Simulation summary

With r2SCAN, we obtain for the Zr-Ni-Al compound Zr2NiAl3 (space group P6_3/mmc) a nearest neighbours (Ni–Al) of 2.55 Å and a nearest neighbours (Zr–Al) of 3.01 Å.

Calculations on the Ta-Nb-W compound TaNb6W (space group P4/mmm) with r2SCAN yield a nearest neighbours (Nb–Nb) of 2.82 Å, a nearest neighbours (Nb–W) of 2.82 Å and a nearest neighbours (Ta–Nb) of 2.86 Å.

With r2SCAN, we obtain for Cr4N (space group I41md) a nearest neighbours (Cr–N) of 1.92 Å.

Calculations on the Ta-Rh compound Ta5Rh (space group C2/m) with r2SCAN yield a nearest neighbours (Ta–Rh) of 2.79 Å and a nearest neighbours (Ta–Ta) of 2.80 Å.

With r2SCAN+U, we obtain for the barium manganese iron oxide BaMn2Fe4O11 (space group Cc) a nearest neighbours (Fe–O) of 1.84 Å, a nearest neighbours (Mn–O) of 1.89 Å and a nearest neighbours (Ba–O) of 2.79 Å.

Calculations on Rb4IBr3 (space group I4/mmm) with r2SCAN+rVV10 yield a nearest neighbours (Rb–Br) of 3.36 Å and a nearest neighbours (Rb–I) of 3.49 Å.

With r2SCAN, we obtain for Ca2Cu7Al3 (space group P2/m) a nearest neighbours (Cu–Al) of 2.50 Å, a nearest neighbours (Cu–Cu) of 2.52 Å and a nearest neighbours (Ca–Cu) of 2.93 Å.

With r2SCAN, we obtain for the potassium scandium hafnium sulfide K3Sc3HfS8 (space group R-3m) a nearest neighbours (Hf–S) of 2.57 Å, a nearest neighbours (Sc–S) of 2.59 Å and a nearest neighbours (K–S) of 3.15 Å.

Calculations on the mercury plutonium oxide HgPu2O2 (space group I4/mmm) with r2SCAN yield a nearest neighbours (Pu–O) of 2.32 Å and a nearest neighbours (Hg–Pu) of 3.43 Å.

With r2SCAN+U, we obtain for the lead indium neptunium bromide PbInNpBr6 (space group P-31c) a nearest neighbours (Np–Br) of 2.92 Å, a nearest neighbours (Pb–Br) of 3.03 Å and a nearest neighbours (In–Br) of 3.31 Å.

With r2SCAN, we obtain for the lanthanum actinium chromium nitride LaAcCrN4 (space group P2_1/m) a nearest neighbours (Cr–N) of 1.71 Å, a nearest neighbours (La–N) of 2.48 Å and a nearest neighbours (Ac–N) of 2.66 Å.

Calculations on the nickel palladium fluoride NiPdF5 (space group P-1) with r2SCAN+U yield a nearest neighbours (Ni–F) of 1.94 Å and a nearest neighbours (Pd–F) of 1.94 Å.

With r2SCAN+rVV10, we obtain for CaAgIn2Br5 (space group Cmc21) a nearest neighbours (Ag–Br) of 2.59 Å, a nearest neighbours (Ca–Br) of 2.89 Å and a nearest neighbours (In–Br) of 3.17 Å.

With r2SCAN+U, we obtain for the rubidium iron oxide Rb7Fe2O8 (space group P2_1/c) a nearest neighbours (Fe–O) of 1.72 Å and a nearest neighbours (Rb–O) of 2.68 Å.

With r2SCAN+U+rVV10, we obtain for C3H7MnNO6 (space group Pna2_1) a nearest neighbours (N–H) of 1.02 Å, a nearest neighbours (H–C) of 1.10 Å, a nearest neighbours (C–O) of 1.25 Å and a nearest neighbours (Mn–O) of 2.17 Å.

Calculations on GdK3Te2O9 (space group P6_3/mmc) with r2SCAN yield a nearest neighbours (Te–O) of 1.87 Å, a nearest neighbours (Gd–O) of 2.27 Å and a nearest neighbours (K–O) of 2.90 Å.

Calculations on Gd2O2BrCl (space group P4mm) with r2SCAN+rVV10 yield a nearest neighbours (Gd–O) of 2.26 Å, a nearest neighbours (Gd–Cl) of 3.06 Å and a nearest neighbours (Gd–Br) of 3.17 Å.

Calculations on the yttrium manganese iron silicide YMnFeSi2 (space group I-4m2) with r2SCAN yield a nearest neighbours (Fe–Si) of 2.40 Å, a nearest neighbours (Mn–Si) of 2.40 Å and a nearest neighbours (Y–Si) of 3.02 Å.

Calculations on DyTmO4H2 (space group Pm) with r2SCAN yield a nearest neighbours (O–H) of 0.96 Å, a nearest neighbours (Tm–O) of 2.22 Å and a nearest neighbours (Dy–O) of 2.26 Å.

With r2SCAN+rVV10, we obtain for the lithium cerium scandium telluride Li3CeSc2Te6 (space group C2/m) a nearest neighbours (Li–Te) of 2.89 Å, a nearest neighbours (Sc–Te) of 2.95 Å and a nearest neighbours (Ce–Te) of 3.14 Å.

Calculations on SmFe2Ge2 (space group I4/mmm) with r2SCAN yield a nearest neighbours (Fe–Ge) of 2.46 Å and a nearest neighbours (Sm–Ge) of 3.08 Å.

Calculations on LaZnIn (space group P63/mmc) with r2SCAN yield a nearest neighbours (Zn–In) of 2.74 Å and a nearest neighbours (La–In) of 3.39 Å.

With r2SCAN, we obtain for Sc4IrBi2 (space group I4/mcm) a nearest neighbours (Sc–Ir) of 2.74 Å and a nearest neighbours (Sc–Bi) of 3.04 Å.

Calculations on Ca2RhCu3 (space group R-3m) with r2SCAN yield a nearest neighbours (Cu–Cu) of 2.56 Å, a nearest neighbours (Rh–Cu) of 2.67 Å and a nearest neighbours (Ca–Rh) of 3.01 Å.

With r2SCAN+rVV10, we obtain for AuY4TeSe2 (space group P2/m) a nearest neighbours (Y–Se) of 2.86 Å, a nearest neighbours (Y–Au) of 2.90 Å and a nearest neighbours (Y–Te) of 3.03 Å.

With r2SCAN+rVV10, we obtain for the cesium titanium telluride Cs3TiTe3 (space group C2/m) a nearest neighbours (Ti–Te) of 2.65 Å and a nearest neighbours (Cs–Te) of 3.69 Å.

With r2SCAN, we obtain for the Zr-Pd-In compound ZrPd4In3 (space group P4/mmm) a nearest neighbours (Pd–In) of 2.83 Å and a nearest neighbours (Zr–Pd) of 2.83 Å.

With r2SCAN, we obtain for the nickel aluminum arsenide Ni6AlAs (space group P4/mmm) a nearest neighbours (Ni–Al) of 2.49 Å, a nearest neighbours (Ni–Ni) of 2.49 Å and a nearest neighbours (Ni–As) of 2.50 Å.

With r2SCAN, we obtain for TmAl3 (space group Pm-3m) a nearest neighbours (Tm–Al) of 2.97 Å.

Calculations on the Ta-Fe-Ir compound Ta2FeIr9 (space group P4/mmm) with r2SCAN yield a nearest neighbours (Fe–Ir) of 2.71 Å, a nearest neighbours (Ir–Ir) of 2.71 Å and a nearest neighbours (Ta–Ir) of 2.72 Å.

With r2SCAN, we obtain for the yttrium cobalt boride Y3Co5B2 (space group P4/mbm) a nearest neighbours (Co–B) of 2.10 Å, a nearest neighbours (Y–B) of 2.80 Å and a nearest neighbours (Y–Co) of 2.82 Å.

Calculations on C11H8BrHgI2N3O (space group C2/m) with r2SCAN+rVV10 yield a nearest neighbours (Hg–N) of 2.48 Å and a nearest neighbours (Hg–I) of 2.65 Å.